ZrIrAl (Amm2) by r²SCAN => interband ε2 (0.5 eV) 80, interband ε2 (0.75 eV) 64, interband ε2 (1 eV) 44, interband ε2 (1.25 eV) 34, interband ε2 (1.5 eV) 32, interband ε2 (2 eV) 22